{"compound": "α-cristobalite SiO2(101) with 4.9 single silanols per nm²", "system": "band of the O-H stretch of weakly hydrogen-bonded OH bonded to Si (the higher in wavenumber of 2 such; 2 modes per cell) at the reacting site before the step O-H* + Hf(NEtMe)4 → O-Hf(NEtMe)3* + HNEtMe, 1.6 nm² cell", "method": "r2SCAN+rVV10", "remark": "such values missed their lab check in r2SCAN+rVV10; rough for a hydrogen-bonded group", "0→1 transition wavenumber (Morse oscillator estimate) [cm-1]": 3582}